Relaxed structures from a DFT study of Se on As's site at the As core of the Lomer edge dislocation in GaAs (F-43m)

They can include metastable forms and reference structures, such as a clean host or a free molecule. Learned potentials proposed many of the starting structures, and made any amorphous part.

The defect in the dipole's cell (As279Ga280Se, charge +1), relaxed in r2SCAN:
560
Lattice="19.9079 -20.1493 -2.0116 19.9108 20.1493 1.9971 0 0 16.0337" pbc="T T T"
Ga 19.949 -18.004 -0.007
As 22.041 -16.565 -0.008
As 18.072 -16.512 -0.008
Ga 24.428 -12.285 -0.01
Ga 20.437 -12.249 -0.008
Ga 16.544 -12.14 -0.006
Ga 12.629 -11.979 -0.006
As 26.509 -10.885 -0.01
As 18.531 -10.752 -0.007
As 22.451 -10.811 -0.009
As 10.614 -10.674 -0.004
As 14.636 -10.679 -0.006
Ga 8.633 -6.673 -0.003
Ga 12.596 -6.674 -0.005
Ga 16.494 -6.564 -0.006
Ga 20.365 -6.472 -0.008
Ga 24.372 -6.473 -0.01
Ga 28.481 -6.39 -0.011
Ga 32.604 -6.396 -0.012
As 10.615 -5.361 -0.004
As 6.728 -5.223 -0.003
As 14.502 -5.224 -0.005
As 18.352 -5.036 -0.007
As 22.319 -5.021 -0.009
As 26.362 -4.985 -0.011
As 34.705 -4.981 -0.012
As 30.547 -4.873 -0.012
Ga 9.396 -1.238 -0.004
Ga 11.83 -1.239 -0.004
Ga 5.552 -0.822 -0.002
Ga 15.668 -0.824 -0.006
Ga 28.216 -0.815 -0.011
Ga 1.542 -0.743 -0.001
Ga 19.669 -0.745 -0.008
Ga 23.654 -0.686 -0.009
Ga 37.328 -0.7 -0.014
Ga 33.246 -0.63 -0.012
As 19.555 -19.404 1.997
Ga 18.29 -15.095 1.997
Ga 22.255 -15.142 1.996
As 20.327 -13.672 1.996
As 24.344 -13.737 1.995
As 16.476 -13.518 1.998
Ga 18.529 -9.358 1.997
Ga 22.451 -9.367 1.995
Ga 26.498 -9.396 1.994
Ga 10.614 -9.331 2
Ga 14.624 -9.333 1.998
As 8.607 -8.016 2.001
As 12.623 -8.016 1.999
As 16.576 -7.933 1.998
As 20.47 -7.896 1.996
As 24.463 -7.928 1.995
As 28.514 -7.879 1.995
Ga 10.615 -4.029 2
Ga 6.845 -3.863 2.001
Ga 14.383 -3.865 2
Ga 18.154 -3.625 1.997
Ga 22.13 -3.582 1.987
Ga 26.217 -3.532 1.984
Ga 34.851 -3.529 1.993
Ga 30.601 -3.41 2.008
As 8.791 -2.511 2
As 12.439 -2.512 2.001
As 5.121 -2.214 2.003
As 16.106 -2.213 1.998
As 20.043 -2.144 1.997
As 24.067 -2.091 1.99
As 37 -2.118 1.991
As 32.849 -2.03 1.996
Ga 8.178 1.909 2.002
Ga 13.04 1.909 1.999
Ga 4.051 2.098 2.004
Ga 17.162 2.098 1.998
Ga 21.158 2.151 2.009
Ga 35.923 2.206 1.991
Ga 28.785 2.668 2.019
Ga 32.26 2.684 1.998
As 10.611 3.107 2
As 6.237 3.468 2.002
As 14.983 3.468 1.999
As 19.077 3.589 1.999
As 23.014 3.669 2.001
As 26.768 3.929 1.984
As 34.282 3.933 1.991
As 30.515 4.269 1.99
Ga 8.598 7.716 2.001
Ga 12.633 7.716 2
Ga 16.709 7.865 1.999
Ga 20.697 7.909 1.999
Ga 24.595 8.015 1.998
Ga 28.51 8.174 1.995
As 10.616 9.241 2
As 14.63 9.262 1.999
As 18.684 9.339 1.999
As 22.608 9.398 1.996
As 26.503 9.473 1.995
Ga 24.646 13.587 1.995
Ga 16.775 13.676 1.999
Ga 20.779 13.673 1.997
As 18.829 15.121 1.997
As 22.789 15.112 1.996
As 28.277 -2.09 2.051
Ga 25.06 2.28 2.063
Ga 19.951 -18.003 4.001
As 22.043 -16.565 4
As 18.074 -16.511 4.001
Ga 24.429 -12.284 3.999
Ga 20.438 -12.249 4
Ga 16.545 -12.14 4.002
Ga 12.629 -11.979 4.002
As 26.509 -10.883 3.999
As 18.531 -10.752 4.001
As 22.451 -10.81 3.999
As 10.613 -10.676 4.003
As 14.636 -10.679 4.001
Ga 8.633 -6.674 4.005
Ga 12.596 -6.675 4.004
Ga 16.494 -6.565 4.002
Ga 20.367 -6.468 3.996
Ga 24.373 -6.466 3.997
Ga 28.471 -6.383 3.997
Ga 32.6 -6.394 4.002
As 10.614 -5.361 4.004
As 6.728 -5.223 4.005
As 14.501 -5.225 4.004
As 18.352 -5.036 4.001
As 22.32 -5.014 3.994
As 26.356 -4.971 3.998
As 34.702 -4.98 3.998
As 30.543 -4.876 4.013
Ga 9.396 -1.237 4.004
Ga 11.83 -1.239 4.005
Ga 5.552 -0.822 4.007
Ga 15.669 -0.823 4.002
Ga 1.542 -0.743 4.008
Ga 19.677 -0.742 4.003
Ga 23.708 -0.693 4.007
Ga 37.329 -0.699 3.996
Ga 27.833 -0.614 4.007
Ga 33.246 -0.623 4.002
As 7.747 0.529 4.006
As 13.476 0.53 4.003
As 3.676 0.695 4.008
As 17.545 0.696 4.001
As 21.572 0.748 4.004
As 25.609 0.816 3.99
As 35.433 0.817 3.995
As 29.292 1.341 4.012
As 31.779 1.341 3.999
Ga 10.613 4.632 4.005
Ga 6.399 4.909 4.006
Ga 14.825 4.909 4.003
Ga 18.874 5.011 4.005
Ga 22.834 5.075 4.019
Ga 26.675 5.305 4
Ga 34.373 5.307 3.997
Ga 30.524 5.575 3.996
As 8.579 6.213 4.005
As 12.648 6.213 4.004
As 16.789 6.412 4.003
As 20.799 6.486 4.004
As 24.662 6.631 3.998
As 28.513 6.833 3.995
As 32.533 6.834 3.994
Ga 10.621 10.742 4.005
Ga 14.649 10.749 4.004
Ga 18.69 10.783 4.004
Ga 22.613 10.792 4.001
Ga 26.516 10.819 4
As 16.681 12.218 4.004
As 24.564 12.217 3.999
As 12.638 12.266 4.006
As 20.672 12.25 4.001
Ga 22.985 16.524 4.001
Ga 19.02 16.552 4.002
As 21.096 18.001 4.001
As 19.555 -19.404 6.005
Ga 18.292 -15.094 6.005
Ga 22.256 -15.141 6.004
As 20.328 -13.671 6.005
As 24.344 -13.736 6.003
As 16.478 -13.516 6.007
Ga 18.53 -9.357 6.004
Ga 22.451 -9.364 6.003
Ga 26.497 -9.394 6.002
Ga 10.613 -9.334 6.008
Ga 14.624 -9.334 6.007
As 8.607 -8.017 6.009
As 12.621 -8.018 6.007
As 16.575 -7.933 6.006
As 20.471 -7.893 6.002
As 24.462 -7.925 6.002
As 28.511 -7.875 6.003
Ga 10.614 -4.029 6.008
Ga 6.845 -3.863 6.009
Ga 14.382 -3.864 6.008
Ga 18.152 -3.625 6.005
Ga 22.122 -3.592 6.004
Ga 26.215 -3.517 6.003
Ga 34.841 -3.524 6.001
Ga 30.543 -3.361 6.004
As 8.79 -2.511 6.008
As 12.438 -2.512 6.009
As 5.12 -2.214 6.011
As 16.105 -2.213 6.006
As 20.041 -2.146 6.005
As 24.052 -2.114 6.005
As 36.996 -2.118 5.999
As 28.22 -2.026 6.004
As 32.836 -2.025 6.002
Ga 8.179 1.909 6.01
Ga 13.043 1.91 6.007
Ga 4.052 2.098 6.012
Ga 17.17 2.099 6.006
Ga 21.179 2.151 6.009
Ga 25.12 2.215 6.005
Ga 35.927 2.207 6
Ga 28.793 2.686 6.013
Ga 32.263 2.683 6.004
As 10.613 3.107 6.009
As 6.238 3.468 6.01
As 14.987 3.467 6.007
As 19.089 3.585 6.007
As 23.059 3.64 6.007
As 26.768 3.932 6.003
As 34.285 3.933 6.001
As 30.528 4.277 6.002
Ga 8.598 7.716 6.009
Ga 12.633 7.716 6.009
Ga 16.709 7.865 6.008
Ga 20.698 7.907 6.009
Ga 24.597 8.012 6.004
Ga 28.509 8.169 6.001
As 10.616 9.241 6.009
As 14.63 9.262 6.009
As 18.685 9.339 6.008
As 22.609 9.396 6.004
As 26.504 9.471 6.003
Ga 24.646 13.586 6.004
Ga 16.773 13.677 6.008
Ga 20.778 13.674 6.006
As 18.828 15.121 6.006
As 22.788 15.112 6.005
Ga 19.951 -18.003 8.009
As 22.043 -16.565 8.008
As 18.074 -16.511 8.009
Ga 24.428 -12.283 8.007
Ga 20.438 -12.247 8.009
Ga 16.546 -12.138 8.011
Ga 12.629 -11.979 8.013
As 26.509 -10.882 8.007
As 22.451 -10.809 8.008
As 10.613 -10.676 8.014
As 14.636 -10.679 8.012
As 18.533 -10.749 8.01
Ga 8.633 -6.674 8.013
Ga 12.595 -6.675 8.011
Ga 16.493 -6.565 8.011
Ga 20.363 -6.473 8.009
Ga 24.373 -6.467 8.007
Ga 28.468 -6.377 8.006
Ga 32.59 -6.382 8.005
As 10.614 -5.361 8.012
As 6.727 -5.223 8.013
As 14.5 -5.225 8.012
As 18.35 -5.036 8.009
As 22.314 -5.023 8.008
As 26.354 -4.973 8.006
As 34.698 -4.978 8.004
As 30.528 -4.856 8.005
Ga 9.396 -1.237 8.012
Ga 11.83 -1.239 8.013
Ga 5.552 -0.822 8.015
Ga 15.67 -0.822 8.01
Ga 1.542 -0.743 8.016
Ga 19.68 -0.741 8.009
Ga 23.716 -0.693 8.008
Ga 37.328 -0.699 8.003
Ga 27.813 -0.618 8.006
Ga 33.242 -0.62 8.005
As 7.747 0.529 8.014
As 13.476 0.53 8.011
As 3.676 0.695 8.016
As 17.547 0.695 8.009
As 21.577 0.747 8.008
As 25.615 0.818 8.008
As 35.433 0.818 8.003
As 29.285 1.339 8.006
As 31.773 1.341 8.005
Ga 10.613 4.632 8.013
Ga 6.399 4.91 8.014
Ga 14.827 4.909 8.011
Ga 18.879 5.01 8.009
Ga 22.845 5.061 8.009
Ga 26.677 5.31 8.007
Ga 34.375 5.308 8.005
Ga 30.528 5.58 8.006
As 8.579 6.213 8.013
As 12.648 6.212 8.012
As 16.791 6.411 8.011
As 20.808 6.478 8.009
As 24.663 6.632 8.007
As 28.516 6.835 8.006
As 32.537 6.838 8.005
Ga 10.618 10.745 8.013
Ga 14.647 10.75 8.014
Ga 18.689 10.784 8.011
Ga 22.614 10.791 8.008
Ga 26.516 10.817 8.007
As 16.68 12.219 8.012
As 20.673 12.249 8.01
As 24.565 12.217 8.007
As 12.635 12.266 8.017
Ga 22.984 16.524 8.009
Ga 19.017 16.553 8.01
As 21.095 18.001 8.009
As 19.555 -19.405 10.013
Ga 18.291 -15.095 10.013
Ga 22.255 -15.141 10.013
As 20.327 -13.672 10.013
As 24.344 -13.736 10.011
As 16.476 -13.517 10.015
Ga 18.53 -9.356 10.016
Ga 22.451 -9.364 10.013
Ga 26.497 -9.394 10.011
Ga 10.614 -9.331 10.017
Ga 14.624 -9.333 10.016
As 8.606 -8.016 10.018
As 12.622 -8.016 10.016
As 16.576 -7.933 10.016
As 20.471 -7.892 10.016
As 24.462 -7.925 10.012
As 28.511 -7.875 10.009
Ga 10.614 -4.029 10.017
Ga 6.845 -3.863 10.017
Ga 14.382 -3.865 10.016
Ga 18.152 -3.625 10.013
Ga 22.122 -3.592 10.012
Ga 26.215 -3.517 10.01
Ga 34.841 -3.524 10.008
Ga 30.543 -3.361 10.007
As 8.79 -2.511 10.017
As 12.438 -2.512 10.017
As 5.12 -2.214 10.019
As 16.105 -2.213 10.014
As 20.041 -2.146 10.013
As 24.052 -2.114 10.011
As 36.996 -2.118 10.007
As 28.22 -2.025 10.008
As 32.837 -2.026 10.007
Ga 8.179 1.909 10.018
Ga 13.043 1.91 10.015
Ga 4.052 2.098 10.02
Ga 17.17 2.099 10.012
Ga 21.179 2.151 10.008
Ga 25.12 2.215 10.011
Ga 35.927 2.207 10.006
Ga 28.793 2.686 10
Ga 32.263 2.683 10.006
As 10.612 3.106 10.017
As 6.237 3.468 10.018
As 14.987 3.467 10.015
As 19.089 3.585 10.012
As 23.059 3.64 10.011
As 26.768 3.932 10.011
As 34.285 3.933 10.008
As 30.528 4.277 10.009
Ga 8.597 7.717 10.017
Ga 12.632 7.716 10.016
Ga 16.71 7.864 10.014
Ga 20.698 7.907 10.009
Ga 24.597 8.011 10.011
Ga 28.509 8.169 10.012
As 10.615 9.242 10.017
As 14.631 9.26 10.015
As 18.685 9.338 10.013
As 22.609 9.396 10.012
As 26.504 9.471 10.012
Ga 24.646 13.586 10.011
Ga 16.77 13.679 10.015
Ga 20.777 13.674 10.013
As 18.826 15.121 10.014
As 22.788 15.112 10.013
Ga 19.949 -18.004 12.018
As 22.041 -16.565 12.016
As 18.072 -16.512 12.017
Ga 24.428 -12.284 12.016
Ga 20.437 -12.249 12.017
Ga 16.544 -12.14 12.019
Ga 12.629 -11.979 12.021
As 26.509 -10.884 12.014
As 18.531 -10.752 12.019
As 22.451 -10.811 12.016
As 10.614 -10.674 12.021
As 14.636 -10.679 12.02
Ga 8.633 -6.673 12.022
Ga 12.596 -6.674 12.02
Ga 16.495 -6.564 12.02
Ga 20.367 -6.468 12.021
Ga 24.373 -6.466 12.017
Ga 28.471 -6.383 12.015
Ga 32.601 -6.394 12.007
As 10.614 -5.361 12.021
As 6.728 -5.223 12.022
As 14.502 -5.224 12.02
As 18.352 -5.035 12.018
As 22.32 -5.014 12.022
As 26.356 -4.971 12.015
As 34.702 -4.98 12.011
As 30.543 -4.876 11.997
Ga 9.396 -1.238 12.021
Ga 11.83 -1.239 12.021
Ga 5.552 -0.822 12.023
Ga 15.669 -0.823 12.018
Ga 1.542 -0.743 12.024
Ga 19.677 -0.742 12.015
Ga 23.708 -0.693 12.008
Ga 37.329 -0.699 12.01
Ga 27.833 -0.614 12.005
Ga 33.246 -0.623 12.008
As 7.747 0.529 12.023
As 13.476 0.53 12.019
As 3.676 0.694 12.024
As 17.545 0.696 12.017
As 21.572 0.748 12.012
As 25.609 0.816 12.026
As 35.433 0.817 12.01
As 29.292 1.341 12
As 31.778 1.341 12.011
Ga 10.613 4.632 12.021
Ga 6.399 4.91 12.023
Ga 14.825 4.909 12.018
Ga 18.874 5.011 12.014
Ga 22.834 5.074 11.999
Ga 26.675 5.305 12.014
Ga 34.373 5.308 12.012
Ga 30.524 5.575 12.015
As 8.578 6.213 12.021
As 12.647 6.212 12.02
As 16.789 6.412 12.018
As 20.799 6.485 12.014
As 24.663 6.631 12.016
As 28.513 6.833 12.018
As 32.533 6.834 12.015
Ga 10.618 10.744 12.021
Ga 14.647 10.75 12.018
Ga 18.689 10.783 12.017
Ga 22.612 10.792 12.015
Ga 26.516 10.819 12.015
As 16.68 12.218 12.018
As 24.564 12.217 12.015
As 12.635 12.266 12.016
As 20.672 12.25 12.017
Ga 22.984 16.524 12.017
Ga 19.017 16.552 12.018
As 21.095 18.001 12.017
As 19.554 -19.405 14.022
Ga 18.29 -15.096 14.022
Ga 22.255 -15.142 14.021
As 20.326 -13.673 14.021
As 24.343 -13.737 14.02
As 16.475 -13.518 14.023
Ga 18.529 -9.358 14.023
Ga 22.451 -9.367 14.02
Ga 26.498 -9.396 14.019
Ga 10.614 -9.33 14.025
Ga 14.624 -9.333 14.024
As 8.606 -8.015 14.026
As 12.622 -8.016 14.024
As 16.576 -7.933 14.024
As 20.47 -7.896 14.022
As 24.463 -7.928 14.019
As 28.514 -7.879 14.017
Ga 10.615 -4.029 14.025
Ga 6.845 -3.863 14.026
Ga 14.384 -3.864 14.024
Ga 18.155 -3.625 14.022
Ga 22.13 -3.582 14.028
Ga 26.217 -3.532 14.029
Ga 34.851 -3.529 14.016
Ga 30.601 -3.41 14.002
As 8.791 -2.511 14.025
As 12.439 -2.512 14.025
As 5.121 -2.214 14.028
As 16.107 -2.213 14.023
As 20.043 -2.143 14.022
As 24.067 -2.091 14.026
As 28.278 -2.09 13.961
As 37 -2.119 14.015
As 32.849 -2.03 14.013
Ga 8.178 1.909 14.027
Ga 13.04 1.909 14.023
Ga 4.051 2.098 14.029
Ga 17.162 2.098 14.02
Ga 21.158 2.15 14.008
Ga 35.923 2.206 14.014
Ga 25.06 2.28 13.954
Ga 28.785 2.668 13.993
Ga 32.26 2.684 14.012
As 10.611 3.106 14.025
As 6.237 3.468 14.027
As 14.983 3.467 14.023
As 19.078 3.588 14.02
As 23.014 3.668 14.016
As 26.768 3.929 14.03
As 34.282 3.933 14.017
As 30.515 4.269 14.021
Ga 8.598 7.716 14.026
Ga 12.632 7.716 14.024
Ga 16.709 7.865 14.022
Ga 20.697 7.909 14.019
Ga 24.594 8.015 14.017
Ga 28.51 8.174 14.018
As 10.616 9.241 14.024
As 14.63 9.262 14.023
As 18.684 9.339 14.022
As 22.608 9.398 14.02
As 26.503 9.473 14.019
Ga 24.646 13.587 14.02
Ga 16.773 13.677 14.023
Ga 20.778 13.674 14.022
As 18.828 15.121 14.022
As 22.788 15.112 14.021
As 7.747 0.529 16.031
As 13.476 0.531 16.028
As 3.676 0.695 16.033
As 17.543 0.698 16.026
As 21.553 0.765 16.025
As 35.43 0.816 16.019
Se 25.565 0.894 16.025
As 31.784 1.343 16.022
As 29.295 1.356 16.023
Ga 10.613 4.631 16.029
Ga 6.399 4.909 16.031
Ga 14.824 4.909 16.028
Ga 18.873 5.011 16.026
Ga 22.832 5.083 16.025
Ga 26.675 5.32 16.024
Ga 34.372 5.307 16.021
Ga 30.522 5.575 16.022
As 8.579 6.213 16.03
As 12.647 6.213 16.029
As 16.788 6.412 16.027
As 20.796 6.488 16.026
As 24.661 6.638 16.024
As 28.516 6.839 16.023
As 32.532 6.833 16.021
Ga 10.621 10.742 16.029
Ga 14.649 10.749 16.027
Ga 18.69 10.783 16.027
Ga 22.613 10.792 16.025
Ga 26.515 10.819 16.024
As 16.681 12.218 16.027
As 24.564 12.218 16.024
As 12.638 12.265 16.026
As 20.672 12.25 16.026
Ga 22.985 16.524 16.026
Ga 19.02 16.552 16.027
As 21.096 18.001 16.026
